compound; case; functional; remark; N 1s core-level shift relative to N bonded to 2 C and Zr in gas-phase Zr(NMe2)4 [eV]
amorphous SiO2 with 4.1 OH per nm²; "N atom (in C8H26N4Zr; bonded to H, 2 C and Zr; donating an H bond to O; one of 2 alike) of reacted Zr(NMe2)4 (turned into C8H26N4Zr (with H2 from the slab, on O)), coverage 0.69 per nm²"; PBEsol ΔSCF on r²SCAN+rVV10 geometries; "not checked against measurements; one small patch, and a learned potential made the glass; the surface is metastable, as it has a lower form; other products may be lower"; 2.36